Calculated properties

According to PBEsol+DMFT, Cr₂Ti₄TaNbN₈ in C2/m has a largest screened d-shell local moment in the paramagnetic phase of 1.733 μ_B and a max. d-shell μ_inst of 2.357 μ_B.

According to PBEsol+DMFT, Zr₆NiGe₂ in P-62m has a largest screened d-shell local moment in the paramagnetic phase of 0.045 μ_B, a max. d-shell μ_inst of 1.073 μ_B and a quasiparticle mass enhancement of 1.017.

At the PBEsol+DMFT level, Ni₂Cu in I4₁/amd shows a largest screened d-shell local moment in the paramagnetic phase of 0.308 μ_B, a max. d-shell μ_inst of 1.019 μ_B and a quasiparticle mass enhancement of 2.226.

According to PBEsol+DMFT, Ruddlesden-Popper Sr3Fe2O6 in I4/mmm (remark: not the ground state) has a largest screened d-shell local moment in the paramagnetic phase of 4.630 μ_B and a max. d-shell μ_inst of 4.665 μ_B.